According to r²SCAN+U, ZnMn2(BO3)2 [P21212] has a maximum local magnetic moment of 4.24 μB, a saturation magnetisation μ_0M_s of 0.00 T and a min(E$_{non}$-FM) − E$_{FM}$ of -13.5 meV per magnetic atom.

At the DFT-HSE06 level, Co$_{2}$CsO$_{4}$ [#82] shows a maximum local magnetic moment of 3.03 μB, a saturation magnetisation μ_0M_s of 0.09 T and a min(E$_{non}$-FM) − E$_{FM}$ of -440 meV per magnetic atom.

According to DFT-PBE, Co$_{2}$MnSi [#221] has a maximum local magnetic moment of 3.30 μB, a saturation magnetisation μ_0M_s of 1.30 T, an absolute spin polarisation at the Fermi level of 100 % and a min(E$_{non}$-FM) − E$_{FM}$ of 16 meV per magnetic atom. As measured, Co2MnSi (Heusler, Fm-3m) has an ordered moment of 3.57 μB (for Mn). As measured, Co2MnSi (full Heusler, Fm-3m) has a saturation magnetisation of 1.27 T.

According to r²SCAN+rVV10, Cu$_{2}$IO$_{6}$ [#136] has a maximum local magnetic moment of 0.85 μB, a saturation magnetisation μ_0M_s of 0.00 T, an absolute spin polarisation at the Fermi level of 0.0 % and a min(E$_{non}$-FM) − E$_{FM}$ of -13 meV per magnetic atom.

According to DFT-r2SCAN, Na2CuO2 [Immm] (remark: the magnetic order is undecided) has a maximum local magnetic moment of 0.46 μB and a saturation magnetisation μ_0M_s of 0.12 T.

According to DFT-PBE, CrHoO$_{4}$ [#141] (remark: 4f moments left out) has a maximum local magnetic moment of 0.74 μB, a saturation magnetisation μ_0M_s of 0.15 T, an absolute spin polarisation at the Fermi level of 100 % and a min(E$_{non}$-FM) − E$_{FM}$ of 14 meV per magnetic atom.

At the r²SCAN+U level, Fe2CrF6 [P2] shows a maximum local magnetic moment of 3.48 μB, a saturation magnetisation μ_0M_s of 0.00 T and a min(E$_{non}$-FM) − E$_{FM}$ of -16 meV per magnetic atom.

At the DFT-r2SCAN level, Ca$_{2}$FeMnO$_{5}$ [#26] shows a maximum local magnetic moment of 3.52 μB, a saturation magnetisation μ_0M_s of 0.00 T and a min(E$_{non}$-FM) − E$_{FM}$ of -189 meV per magnetic atom.